formula & space group & system & method & remark & highest optical phonon frequency at Γ [cm-1] \\
\hline
SnZrS4 & Imma, orthorhombic & on the lattice of TiSnS4 & PBE & without LO-TO splitting & 339 \\
SnCu4As10 & R3m, rhombohedral & - & LDA & without LO-TO splitting & 296 \\
InC & P63mc, hexagonal & on the lattice of InN & LDA & without LO-TO splitting & 613 \\
LiCsO & Cmcm, orthorhombic & - & PBEsol & without LO-TO splitting & 815 \\
MoWS2Se2 & P-6m2, hexagonal & +3% biaxial strain in the (0001) plane & PET-OMat-S+D3(BJ) (machine-learned potential) & without LO-TO splitting & 438 \\
ordered Sc0.5In0.5N & P4/mmm, tetragonal & - & PBE & without LO-TO splitting & 494 \\
WP & P-6m2 & - & PBE & without LO-TO splitting & 393 \\
MgK2H4 & I4/mmm, tetragonal & - & AM05 & without LO-TO splitting & 1154 \\
ordered Sc0.75In0.25N & Cmmm, orthorhombic & - & PBEsol & without LO-TO splitting & 619 \\
Ruddlesden-Popper Sr2ZrO4 & I4/mmm & - & optB88-vdW & without LO-TO splitting & 601 \\
GeSSe & P3m1, trigonal & - & SevenNet-l3i5+D3(BJ) (machine-learned potential) & without LO-TO splitting & 323 \\
cubic Laves phase Al2Lu & Fd-3m, cubic & on the lattice of ScAl2 & PBE & without LO-TO splitting & 458 \\
Ag3Li2 & I4/mmm, tetragonal & - & PBEsol & without LO-TO splitting & 356 \\
WSi2O6 & C222, orthorhombic & - & PBEsol & without LO-TO splitting & 1132 \\
hcp lanthanum metal & P63/mmc, hexagonal & - & PBEsol & without LO-TO splitting & 84 \\
Zn2MgO3 & P3m1, trigonal & +1.5% biaxial strain in the (0001) plane, other dimensions held & vdW-DF-cx & without LO-TO splitting & 566 \\